Calculated properties

Fe2Pd5 [C2/c, No. 15]
functional: HISS
net magnetic moment: 1.14 μB per atom

GdP5 [P21/m]
functional: HSE06
net magnetic moment: 1.17 μB per atom

YFe2O6 [P-31m]
functional: r²SCAN-L
net magnetic moment: 0.56 μB per atom

Ni2Pu2Sn [P4/mbm, No. 127]
functional: PBEsol
remark: not the ground state
net magnetic moment: 2.04 μB per atom

Mn2IrN [P-6m2], (11-20) surface, 6.6 Å film
functional: r²SCAN
remark: doubtful: the cells may be in different spin or electronic states, so their differences needn't come from the stated change
net magnetic moment: 1.27 μB per atom

TiVO4 [Pmma], (100) surface, 5.7 Å film
functional: PBEsol
net magnetic moment: 0.13 μB per atom

TiCrAlC [P-6m2], (11-20) surface, 7.3 Å film
functional: HSE06
net magnetic moment: 0.59 μB per atom

CoFeTe4 [P2/m, No. 10], two-dimensional structure, 1 layer thick
functional: r²SCAN
net magnetic moment: 0.35 μB per atom

CoRh2(10-10) surface [P-3m1, No. 164], slab thickness = 6.8 Å
functional: PBEsol
net magnetic moment: 0.67 μB per atom

Ni4Pt7 [P-1, No. 2]
functional: r²SCAN
net magnetic moment: 0.57 μB per atom

Fe4GaZn(1 0 0) surface [C2/m, No. 12], slab thickness = 7.0 Å
functional: PBEsol
remark: doubtful: the cells may differ in a second way, such as a distortion that only some of them made, so their differences needn't come from the stated change
net magnetic moment: 0.43 μB per atom

CeCd3 [I4/mmm]
functional: SCAN+rVV10
net magnetic moment: 0.28 μB per atom

Ge6MoVW(1 0 0) surface [Fmm2, No. 42], slab thickness = 9.3 Å
functional: r²SCAN
net magnetic moment: 0.27 μB per atom

Ni5Si, (010) film, about 11 Å thick, with Pt for the outermost Ni
functional: LDA
net magnetic moment: 0.00 μB per atom

NaCl-type neptunium nitride
functional: HSE06
remark: doubtful: the cells may be in different spin or electronic states, so their differences needn't come from the stated change
net magnetic moment: 1.73 μB per atom
experimental value: saturation moment per atom = 0.7 μB (NaCl type, extrapolated to 0 K)

Ni5Pd(10-10) surface [P-62m, No. 189], slab thickness = 11.3 Å
functional: r²SCAN
net magnetic moment: 0.69 μB per atom